Simulation summary

gas-phase ion-pair formation e⁻ + BMe2(NC4H8) → BMe(NC4H8)⁺ + CH3⁻ + e⁻, ligand: pyrrolidino by CCSD(T)//ωB97X-D3(BJ) (remark: not checked against measurements) → 0 K thermochemical limit for the reaction 9.86 eV
gas-phase ion-pair formation e⁻ + TiCl2(NMe2)2 → TiCl2(NMe2)⁻ + NMe2⁺ (rearranged) + e⁻ by B2GP-PLYP-D3(BJ)//ωB97X-D3(BJ) (remark: not checked against measurements) → 0 K thermochemical limit for the reaction 8.10 eV
gas-phase dissociative electron attachment e⁻ + InF3(NHMe2) → InF3⁻ + HNMe2 by CCSD(T)//ωB97X-D3(BJ) (remark: not checked against measurements) → 0 K thermochemical limit for the reaction -0.73 eV
the gas-phase dissociative ionization e⁻ + Ti(NHtBu)(OMe)3 → Ti(NHtBu)(OMe)2 + OCH3⁺ (rearranged) + 2 e⁻ by B2GP-PLYP-D3(BJ)//ωB97X-D3(BJ) (remark: not checked against measurements) → 0 K thermochemical limit for the reaction 11.41 eV
gas-phase dissociative ionization e⁻ + Hf(OMe)4(OMe2) → Hf(OMe)3(OMe2)⁺ + OCH3 + 2 e⁻ by ωB97M-V//ωB97X-D3(BJ) (remark: not checked against measurements) → 0 K thermochemical limit for the reaction 9.17 eV
the gas-phase dissociative electron attachment e⁻ + MoCl3(OEt) → MoCl2(OEt) + Cl⁻ by CCSD(T)//ωB97X-D3(BJ) (remark: not checked against measurements) → 0 K thermochemical limit for the reaction -0.18 eV
gas-phase ion-pair formation e⁻ + CoCp(C2H4) → CoCp⁻ + C2H4⁺ + e⁻ by CCSD(T)//ωB97X-D3(BJ) (remark: not checked against measurements; spin-contaminated; a structure keeps a stray imaginary mode) → 0 K thermochemical limit for the reaction 11.51 eV
gas-phase dissociative electron attachment e⁻ + TaCl3(NMe2) → TaCl2(NMe2) + Cl⁻ by CCSD(T)//ωB97X-D3(BJ) (remark: not checked against measurements; a ground state's spin is unsure) → 0 K thermochemical limit for the reaction 0.99 eV
gas-phase ion-pair formation e⁻ + guan → (CH3)2CHNCNCH(CH3)2⁻ + NMe2⁺ (rearranged) + e⁻, parent molecule: the neutral radical of the N,N'-diisopropyl-2-dimethylamidoguanidinato ligand by B2GP-PLYP-D3(BJ)//ωB97X-D3(BJ) (remark: not checked against measurements) → 0 K thermochemical limit for the reaction 6.79 eV
gas-phase dissociative ionization e⁻ + Se(NHMe)(NEtMe) → Se(NHMe)⁺ + NEtMe + 2 e⁻ by r2SCAN-D4//ωB97X-D3(BJ) (remark: not checked against measurements) → 0 K thermochemical limit for the reaction 9.73 eV
the gas-phase ion-pair formation e⁻ + GaCl(NMe2) → GaCl⁻ + NMe2⁺ (rearranged) + e⁻ by CCSD(T)//ωB97X-D3(BJ) (remark: not checked against measurements) → 0 K thermochemical limit for the reaction 6.45 eV
the gas-phase ion-pair formation e⁻ + TaF5(PH3) → TaF5⁻ + PH3⁺ + e⁻ by CCSD(T)//ωB97X-D3(BJ) (remark: not checked against measurements) → 0 K thermochemical limit for the reaction 9.24 eV
gas-phase dissociative ionization e⁻ + Te(NH2)(NEt2) → Te(NEt2) + NH2⁺ + 2 e⁻ by B2GP-PLYP-D3(BJ)//ωB97X-D3(BJ) (remark: not checked against measurements) → 0 K thermochemical limit for the reaction 13.19 eV
the gas-phase dissociative ionization e⁻ + AlCl2(iPr-amd) → AlCl(iPr-amd) + Cl⁺ + 2 e⁻, iPr-amd: N,N'-diisopropylacetamidinato by PBE0-D3(BJ)//ωB97X-D3(BJ) (remark: not checked against measurements) → 0 K thermochemical limit for the reaction 18.24 eV
gas-phase dissociative ionization e⁻ + GeCl2(PMe3) → GeCl(PMe3) + Cl⁺ + 2 e⁻ by CCSD(T)//ωB97X-D3(BJ) (remark: not checked against measurements) → 0 K thermochemical limit for the reaction 16.85 eV
gas-phase dissociative electron attachment e⁻ + VCl3(NHtBu) → VCl2(NHtBu) + Cl⁻ by ωB97M-V//ωB97X-D3(BJ) (remark: not checked against measurements) → 0 K thermochemical limit for the reaction -0.45 eV
gas-phase dissociative ionization e⁻ + Se(NH2)(NHtBu) → Se(NHtBu)⁺ + NH2 + 2 e⁻ by r2SCAN-D4//ωB97X-D3(BJ) (remark: not checked against measurements) → 0 K thermochemical limit for the reaction 9.78 eV
the gas-phase dissociative electron attachment e⁻ + AsMe2(tBu) → AsMe2 + tBu⁻ by PBE0-D3(BJ)//ωB97X-D3(BJ) (remark: not checked against measurements) → 0 K thermochemical limit for the reaction 2.54 eV
gas-phase ion-pair formation e⁻ + PdCpH → PdH⁺ + Cp⁻ + e⁻ by PBE0-D3(BJ)//ωB97X-D3(BJ) (remark: not checked against measurements) → 0 K thermochemical limit for the reaction 8.95 eV
gas-phase ion-pair formation e⁻ + SbH2(OtBu) → SbH2⁻ + OtBu⁺ (rearranged) + e⁻ by CCSD(T)//ωB97X-D3(BJ) (remark: not checked against measurements) → 0 K thermochemical limit for the reaction 7.41 eV
gas-phase dissociative ionization e⁻ + Ti(NHtBu)(OMe)3 → Ti(OMe)3 + NHtBu⁺ (rearranged) + 2 e⁻ by PBE0-D3(BJ)//ωB97X-D3(BJ) (remark: not checked against measurements) → 0 K thermochemical limit for the reaction 8.11 eV
gas-phase ion-pair formation e⁻ + PdCl2(cod) → PdCl2⁻ + cod⁺ + e⁻, cod: 1,5-cyclooctadiene by r2SCAN-D4//ωB97X-D3(BJ) (remark: not checked against measurements) → 0 K thermochemical limit for the reaction 7.47 eV
the gas-phase dissociative ionization e⁻ + GeH(NMe2) → GeH + NMe2⁺ (rearranged) + 2 e⁻ by PBE0-D3(BJ)//ωB97X-D3(BJ) (remark: not checked against measurements) → 0 K thermochemical limit for the reaction 9.12 eV
electron ionization of gaseous Cr(CO)₄(NH₃) with neutral loss of Cr(CO)₄ to leave NH₃⁺ and 2 free electrons by B2GP-PLYP-D3(BJ)//ωB97X-D3(BJ) (remark: not checked against measurements) → 0 K thermochemical limit for the reaction 11.63 eV